Simulation summary

According to r2SCAN meta-GGA, SrIn3Ga (I4mm) has an In 5s orbital occupancy per atom of 1.1, an indium 5s band centre (filled states only, Fermi level at zero) of -5.83 eV, an In 5p orbital occupancy per atom of 2.2, an indium 5p band centre (filled states only, Fermi level at zero) of -3.26 eV, a Ga 4s orbital occupancy per atom of 1.1 and a gallium 4s band centre (filled states only, Fermi level at zero) of -6.84 eV.
At the r2SCAN meta-GGA level, Ba₆Sn₂Ge (P6̄2m, #189) shows a Ba 5p orbital occupancy per atom of 6.0, a barium 5p band centre (filled states only, Fermi level at zero) of -14.45 eV, a Sn 5s orbital occupancy per atom of 1.7, a tin 5s band centre (filled states only, Fermi level at zero) of -6.43 eV, a Sn 5p orbital occupancy per atom of 4.4 and a tin 5p band centre (filled states only, Fermi level at zero) of -1.06 eV.
At the r2SCAN meta-GGA level, Ti₃Al₅ (P4/mmm, #123) shows a Ti 3d orbital occupancy per atom of 3.0, a titanium 3d band centre (filled states only, Fermi level at zero) of -1.51 eV, an Al 3p orbital occupancy per atom of 2.3 and an aluminum 3p band centre (filled states only, Fermi level at zero) of -3.48 eV.
At the r2SCAN meta-GGA level, Ca₃(SeO₄)(TeO₃)₂ (P2₁, #4) shows a Te 5s orbital occupancy per atom of 1.3, a DOS-weighted average of E − E_VBM over occupied Te 5s states of -7.63 eV, a Te 5p orbital occupancy per atom of 1.9, a DOS-weighted average of E − E_VBM over occupied Te 5p states of -3.61 eV, a Se 4p orbital occupancy per atom of 1.4 and a DOS-weighted average of E − E_VBM over occupied Se 4p states of -5.84 eV.
According to r2SCAN meta-GGA, CaMg₃Ag₂ (P6₃/mmc, #194) has an Ag 4d orbital occupancy per atom of 9.9 and a silver 4d band centre (filled states only, Fermi level at zero) of -5.16 eV.
At the r2SCAN meta-GGA level, CaMg2Pd2As2 (R-3m) shows a Pd 4d orbital occupancy per atom of 9.5, a palladium 4d band centre (filled states only, Fermi level at zero) of -3.31 eV, an As 4s orbital occupancy per atom of 1.7, an arsenic 4s band centre (filled states only, Fermi level at zero) of -11.62 eV, an As 4p orbital occupancy per atom of 4.4 and an arsenic 4p band centre (filled states only, Fermi level at zero) of -3.61 eV.
At the r²SCAN+rVV10 level, Rb₅GaCl₆ (C2/m, #12) shows a Rb 4p orbital occupancy per atom of 6.0, a DOS-weighted average of E − E_VBM over occupied Rb 4p states of -9.28 eV, a Ga 4s orbital occupancy per atom of 1.9, a DOS-weighted average of E − E_VBM over occupied Ga 4s states of -2.43 eV, a Ga 4p orbital occupancy per atom of 0.8 and a Cl 3p orbital occupancy per atom of 5.7.
According to r2SCAN meta-GGA, Sr₂PdPt₄Sb₃ (P4̄m2, #115) has a Pd 4d orbital occupancy per atom of 9.5, a palladium 4d band centre (filled states only, Fermi level at zero) of -2.26 eV, a Pt 5d orbital occupancy per atom of 9.2, a platinum 5d band centre (filled states only, Fermi level at zero) of -3.38 eV, a Sb 5s orbital occupancy per atom of 1.7 and an antimony 5s band centre (filled states only, Fermi level at zero) of -10.15 eV.
At the r2SCAN meta-GGA level, K₃Ca₄F₁₂ (Im3̄, #204) shows a K 3p orbital occupancy per atom of 6.0, a potassium 3p band centre (filled states only, Fermi level at zero) of -9.35 eV, a F 2p orbital occupancy per atom of 5.7 and a fluorine 2p band centre (filled states only, Fermi level at zero) of -0.70 eV.
According to r²SCAN+rVV10, C₁₁H₁₅Cl₆NO₃ (P2₁, #4) has a C 2p orbital occupancy per atom of 2.6, a DOS-weighted average of E − E_VBM over occupied C 2p states of -4.71 eV, a H 1s orbital occupancy per atom of 0.7, a DOS-weighted average of E − E_VBM over occupied H 1s states of -4.88 eV, an O 2p orbital occupancy per atom of 4.7 and a DOS-weighted average of E − E_VBM over occupied O 2p states of -3.37 eV.
According to r2SCAN meta-GGA, Ba2Au3Ga5 (Ibam) has a Ga 4p orbital occupancy per atom of 2.4 and a gallium 4p band centre (filled states only, Fermi level at zero) of -2.90 eV.
According to r²SCAN+U+rVV10, ZrVCl₆ (P3̄1c, #163) has a Zr 4d orbital occupancy per atom of 2.4, a V 3d orbital occupancy per atom of 3.6, a DOS-weighted average of E − E_VBM over occupied V 3d states of -0.91 eV, a Cl 3p orbital occupancy per atom of 5.4 and a DOS-weighted average of E − E_VBM over occupied Cl 3p states of -3.57 eV.
According to r2SCAN meta-GGA, AlAsO₄ (Cmcm, #63) has an Al 3p orbital occupancy per atom of 0.7, a DOS-weighted average of E − E_VBM over occupied Al 3p states of -4.79 eV, an As 4s orbital occupancy per atom of 0.6, a DOS-weighted average of E − E_VBM over occupied As 4s states of -9.32 eV, an As 4p orbital occupancy per atom of 1.2 and a DOS-weighted average of E − E_VBM over occupied As 4p states of -5.42 eV.
At the r2SCAN meta-GGA level, YMgNi (P6̄2m, #189) shows an Y 4d orbital occupancy per atom of 2.4, an yttrium 4d band centre (filled states only, Fermi level at zero) of -1.87 eV, a Ni 3d orbital occupancy per atom of 9.0 and a nickel 3d band centre (filled states only, Fermi level at zero) of -1.72 eV.
According to r2SCAN meta-GGA, LaPd₂Sn₂ (P4/nmm, #129) has a Sn 5s orbital occupancy per atom of 1.4, a tin 5s band centre (filled states only, Fermi level at zero) of -7.67 eV, a Sn 5p orbital occupancy per atom of 2.7 and a tin 5p band centre (filled states only, Fermi level at zero) of -2.84 eV.
According to r2SCAN meta-GGA, Ti₁₀Sn₆Sb (P3̄1m, #162) has a Sb 5s orbital occupancy per atom of 1.5, an antimony 5s band centre (filled states only, Fermi level at zero) of -10.31 eV, a Sb 5p orbital occupancy per atom of 3.6 and an antimony 5p band centre (filled states only, Fermi level at zero) of -3.62 eV.
At the r²SCAN+rVV10 level, BaCa₃Br₈ (R3̄m, #166) shows a Ba 5p orbital occupancy per atom of 6.0, a DOS-weighted average of E − E_VBM over occupied Ba 5p states of -11.09 eV, a Br 4p orbital occupancy per atom of 5.7 and a DOS-weighted average of E − E_VBM over occupied Br 4p states of -1.29 eV.
At the r²SCAN+rVV10 level, LaY2Sb3 (Immm) shows a Sb 5p orbital occupancy per atom of 3.9 and an antimony 5p band centre (filled states only, Fermi level at zero) of -2.03 eV.
At the r²SCAN+rVV10 level, C24H18Cl2N4O2 (P-1) shows a N 2p orbital occupancy per atom of 3.4, a DOS-weighted average of E − E_VBM over occupied N 2p states of -5.03 eV, a Cl 3p orbital occupancy per atom of 5.7 and a DOS-weighted average of E − E_VBM over occupied Cl 3p states of -0.55 eV.
At the r2SCAN meta-GGA level, La₂Pd₄ZnAl₃ (P4̄m2, #115) shows a La 5d orbital occupancy per atom of 2.1, a lanthanum 5d band centre (filled states only, Fermi level at zero) of -2.36 eV, a La 4f orbital occupancy per atom of 0.2, a lanthanum 4f band centre (filled states only, Fermi level at zero) of -1.92 eV, a Pd 4d orbital occupancy per atom of 9.3 and a palladium 4d band centre (filled states only, Fermi level at zero) of -3.56 eV.
According to r²SCAN+U+rVV10, CsKVCl₆ (Cm, #8) has a Cs 5p orbital occupancy per atom of 6.0, a DOS-weighted average of E − E_VBM over occupied Cs 5p states of -6.30 eV, a K 3p orbital occupancy per atom of 6.0, a DOS-weighted average of E − E_VBM over occupied K 3p states of -12.21 eV, a V 3d orbital occupancy per atom of 3.3 and a DOS-weighted average of E − E_VBM over occupied V 3d states of -2.79 eV.
At the r2SCAN meta-GGA level, La₃Cu₂Ag₄ (C2/m, #12) shows a La 5d orbital occupancy per atom of 2.3, a lanthanum 5d band centre (filled states only, Fermi level at zero) of -2.08 eV, a La 4f orbital occupancy per atom of 0.2, a lanthanum 4f band centre (filled states only, Fermi level at zero) of -1.84 eV, a Cu 3d orbital occupancy per atom of 9.7 and a copper 3d band centre (filled states only, Fermi level at zero) of -2.82 eV.
According to r2SCAN meta-GGA, MnFeIrSi (F4̄3m, #216) has a Mn 3d orbital occupancy per atom of 5.7, a manganese 3d band centre (filled states only, Fermi level at zero) of -3.04 eV, a Fe 3d orbital occupancy per atom of 7.0, an iron 3d band centre (filled states only, Fermi level at zero) of -1.97 eV, an Ir 5d orbital occupancy per atom of 8.1 and an iridium 5d band centre (filled states only, Fermi level at zero) of -4.19 eV.
According to r²SCAN+rVV10, CsLiCd2Br6 (C2/c) has a Cs 5p orbital occupancy per atom of 6.0, a DOS-weighted average of E − E_VBM over occupied Cs 5p states of -6.34 eV, a Cd 4d orbital occupancy per atom of 10, a DOS-weighted average of E − E_VBM over occupied Cd 4d states of -7.05 eV, a Br 4p orbital occupancy per atom of 5.7 and a DOS-weighted average of E − E_VBM over occupied Br 4p states of -1.23 eV.
At the r2SCAN meta-GGA level, CuFe2InSe4 (I-42m) shows an In 5p orbital occupancy per atom of 1.6, a Se 4p orbital occupancy per atom of 4.8 and a DOS-weighted average of E − E_VBM over occupied Se 4p states of -3.84 eV.
According to r2SCAN meta-GGA, NaTlSO₄ (P31c, #159) has an O 2p orbital occupancy per atom of 4.9 and a DOS-weighted average of E − E_VBM over occupied O 2p states of -2.57 eV.
According to r2SCAN meta-GGA, PuRuB₂ (Pnma, #62) has a B 2p orbital occupancy per atom of 2.3 and a boron 2p band centre (filled states only, Fermi level at zero) of -4.02 eV.
At the r2SCAN meta-GGA level, Yb7Au3 (P63mc) shows an Yb 5d orbital occupancy per atom of 1.6, an ytterbium 5d band centre (filled states only, Fermi level at zero) of -2.28 eV, an Yb 4f orbital occupancy per atom of 13.8, an ytterbium 4f band centre (filled states only, Fermi level at zero) of -0.37 eV, an Au 5d orbital occupancy per atom of 9.5 and a gold 5d band centre (filled states only, Fermi level at zero) of -5.26 eV.
According to r2SCAN meta-GGA, MnAu6Ge (I4/mmm) has a Ge 4p orbital occupancy per atom of 2.9 and a germanium 4p band centre (filled states only, Fermi level at zero) of -4.12 eV.
According to r2SCAN meta-GGA, YCoIn₄ (Cmcm, #63) has an In 5p orbital occupancy per atom of 2.1 and an indium 5p band centre (filled states only, Fermi level at zero) of -3.34 eV.
According to r2SCAN meta-GGA, BaAgCr₂O₈ (P1̄, #2) has an Ag 4d orbital occupancy per atom of 9.3, a DOS-weighted average of E − E_VBM over occupied Ag 4d states of -2.84 eV, a Ba 5p orbital occupancy per atom of 5.9, a DOS-weighted average of E − E_VBM over occupied Ba 5p states of -10.97 eV, a Cr 3d orbital occupancy per atom of 3.9 and a DOS-weighted average of E − E_VBM over occupied Cr 3d states of -4.27 eV.
At the r2SCAN meta-GGA level, LaRhPt4 (Cmmm) shows a La 5d orbital occupancy per atom of 2.0, a lanthanum 5d band centre (filled states only, Fermi level at zero) of -3.21 eV, a La 4f orbital occupancy per atom of 0.2, a lanthanum 4f band centre (filled states only, Fermi level at zero) of -2.09 eV, a Rh 4d orbital occupancy per atom of 8.3 and a rhodium 4d band centre (filled states only, Fermi level at zero) of -2.39 eV.